We ran r2SCAN meta-GGA on PbAs2O6 (P-31m) and found that its CBM effective mass is 0.39 m_e.
When C16H18O3 (P2_1) is calculated with r²SCAN+rVV10, the CBM effective mass is 2.20 m_e.
We ran r²SCAN+rVV10 on Cs2DyCl5 (Pnma) and found that its CBM effective mass is 1.60 m_e.
We ran r²SCAN+U on Co4LuBaO7 (Cc) and found that its CBM effective mass is 35.00 m_e.
When C5H5Cs (Pnma) is calculated with r²SCAN+rVV10, the CBM effective mass is 1.30 m_e.
We ran r2SCAN meta-GGA on PbNa4Cl6 (Cmcm) and found that its CBM effective mass is 1.90 m_e.
We ran r²SCAN+rVV10 on PtRb2FrO2 (Pnnm) and found that its CBM effective mass is 9.30 m_e.
When Pb2Se4H2 (P1) is calculated with r²SCAN+rVV10, the CBM effective mass is 0.40 m_e.
When TlH2F8As (C2/m) is calculated with r2SCAN meta-GGA, the CBM effective mass is 1.00 m_e.
We ran r²SCAN+U on UCrF6 (C2/m) and found that its CBM effective mass is 3.00 m_e.
When BaCsF3 (C2/c) is calculated with r2SCAN meta-GGA, the CBM effective mass is 0.52 m_e.
When UCs2Br5Cl (I4mm) is calculated with r²SCAN+U, the CBM effective mass is 10.00 m_e.
We ran r²SCAN+rVV10 on RbScSnI6 (P312) and found that its CBM effective mass is 18.00 m_e.
We ran r²SCAN+rVV10 on Bi2PmCs3Te6 (C2/m) and found that its CBM effective mass is 0.51 m_e.
We ran r2SCAN meta-GGA on BaYP2O8 (C2/m) and found that its CBM effective mass is 1.80 m_e.
We ran r2SCAN meta-GGA on RbNaReH9 (Pnma) and found that its CBM effective mass is 3.80 m_e.
We ran r²SCAN+rVV10 on Np3Pb2S8 (C2/m) and found that its CBM effective mass is 14.00 m_e.
We ran r2SCAN meta-GGA on AuCa2Na3O6 (C2/m) and found that its CBM effective mass is 1.80 m_e.
We ran r2SCAN meta-GGA on Pt4ZrHf2Sb4 (I-42m) and found that its CBM effective mass is 0.81 m_e.
We ran r²SCAN+U+rVV10 on CoCuTlCl5 (P1) and found that its CBM effective mass is 43.00 m_e.
We ran r²SCAN+rVV10 on LuBa2S3Br (P4/nmm) and found that its CBM effective mass is 0.39 m_e.
When C16H16BClFeO3 (P-1) is calculated with r²SCAN+rVV10, the CBM effective mass is 40.00 m_e.
When AlSrON (Pca2_1) is calculated with r2SCAN meta-GGA, the CBM effective mass is 0.38 m_e.
When C18H22Cl4N6O4Pt (P-1) is calculated with r²SCAN+rVV10, the CBM effective mass is 18.00 m_e.